DFT results

Sr3MnTiO7 (space group No. 107) by DFT-HSE06 -> magnitude of the largest Mn magnetic moment within atomic spheres 2.60 Bohr magnetons
Mg5Ag4In4 (space group I4/m) by DFT-r2SCAN -> occupation n_4d per Ag atom 9.8, centroid of the occupied Ag 4d PDOS (EF = 0) -5.49 eV, occupation n_5s per In atom 1.6, centroid of the occupied In 5s PDOS (EF = 0) -5.22 eV, occupation n_5p per In atom 2.5, centroid of the occupied In 5p PDOS (EF = 0) -2.93 eV
SrZn2InGe (space group No. 107) by DFT-r2SCAN -> average net Bader charge per Sr atom 1.38 e, average net Bader charge per Zn atom -0.02 e, average net Bader charge per In atom -0.41 e, average net Bader charge per Ge atom -0.94 e
HgGaCl3 (space group No. 4) by r²SCAN + spin-orbit coupling -> Eg (r2SCAN+SOC) 3.11 eV
YPt2Sn2 (space group No. 129), tin-119 Mössbauer spectra by DFT-r2SCAN -> ⟨δ⟩ relative to CaSnO3 or SnO2 1.48 mm/s
CaRh6SiSb3 (space group No. 187) by DFT-r2SCAN -> mean interband ε″ (800–2500 nm) 27
C13SbN2H11Br2 (space group Cm), 121Sb Mössbauer spectrum by r²SCAN+rVV10 -> Sb Mössbauer isomer shift with respect to InSb -5.41 mm/s, Sb quadrupole coupling constant 30.80 mm/s, Sb-site Vzz -70.3 ×10²¹ V/m², EFG asymmetry (Sb) 0.06
La6BiAs2P3 (space group C2/m) by r²SCAN+rVV10 -> theoretical band gap with SOC 0.00 eV
CoVSe4 (space group No. 8) by r²SCAN+rVV10 -> absorption cross section per unit volume of a small sphere in water from 400 to 700 nm 11 μm²/μm³, absorption cross section per unit volume of a small sphere in water from 700 to 1350 nm 3.7 μm²/μm³
WNi3Rh (space group No. 11) by DFT-r2SCAN (remark: metallic, and in good metals electrons carry most of the heat) -> K/G 3.03, longitudinal acoustic velocity 5.51 km s⁻¹, shear-wave speed cs 2.64 km s⁻¹, average elastic wave velocity vm 2.96 km s⁻¹, ΘD 385 K, κL,min 1.1 W/mK
PtGaCrO6 (space group No. 102) by DFT-r2SCAN -> abs(CQ) for Cr 23.4 MHz, highest Cr NQR frequency 12.3 MHz
LiMgCrO4 (space group Cmcm) by r²SCAN+U -> effective hole mass parallel to b 10 m_0, hole effective mass along a 24 m_0, hole effective mass along c 31 m_0
C8H15N3O2S (space group No. 2) by r²SCAN+rVV10 -> hole effective mass mh* at 17° to the [110] axis 31 m_0
La4GaSe3 (space group No. 221) by r²SCAN+rVV10 -> NN La–Ga separation 3.06 Å, NN La–Se separation 3.06 Å
MnFePt3 (space group C2/c) by DFT-r2SCAN -> theoretical band gap with SOC 0.00 eV
PbPtF6 (space group No. 166) by r²SCAN shifted to the HSE06 gap -> ordinary index no at 589 nm (E ⊥ c) 1.81, RI at 589 nm (along c) 1.89
Tb2Cu(SO4)2(TeO3)2 (space group No. 2) by r²SCAN+U -> occupation n_5d per Tb atom 1.1, occupied Tb 5d band center relative to the valence band maximum -3.59 eV, occupation n_3d per Cu atom 9.2, occupied Cu 3d band center relative to the valence band maximum -2.89 eV, occupation n_5s per Te atom 1.4, occupied Te 5s band center relative to the valence band maximum -7.82 eV
MgHf2Zr3N6 (space group No. 12) by DFT-r2SCAN -> Hf-5d N(EF) per eV per Hf atom 0.32, Zr-4d N(EF) per eV per Zr atom 0.55, N-2p N(EF) per eV per N atom 0.097
C12H12AlCl2N (space group No. 4) by r²SCAN+rVV10 -> E_f -0.21 eV atom⁻¹
C18H18O (space group No. 4) by r²SCAN+rVV10 -> average net Bader charge per C atom 0.02 e, average net Bader charge per H atom 0.04 e, average net Bader charge per O atom -1.20 e
YMnNiSi2 (space group No. 119) by DFT-r2SCAN -> reflectivity at 450 nm 43 %, reflectivity at 550 nm 46 %, reflectivity at 633 nm 46 %, reflectivity at 650 nm 46 %
Y6AgGa2 (space group Immm) by DFT-r2SCAN -> absorption cross section per unit volume of a small sphere in water from 400 to 700 nm 24 μm²/μm³, absorption cross section per unit volume of a small sphere in water from 700 to 1350 nm 5.8 μm²/μm³
PbGa2ZrCl8 (space group No. 10) by r²SCAN+rVV10 -> average net Bader charge per Pb atom 1.36 e, average net Bader charge per Ga atom 0.78 e, average net Bader charge per Zr atom 2.43 e, average net Bader charge per Cl atom -0.67 e
RbNaLiBr3 (space group No. 12) by r²SCAN+rVV10 shifted to the HSE06 gap -> photon energy at which the direct absorption coefficient reaches 1 μm⁻¹ 5.41 eV, theoretical onset energy in excess of the band gap Eg 0.05 eV, photon energy at which the direct absorption coefficient reaches 10 μm⁻¹ 6.37 eV, direct absorption coefficient at 589 nm 0.00 per μm, η_max of an ideal 0.5 μm thick solar cell (direct transitions only) 0.0 %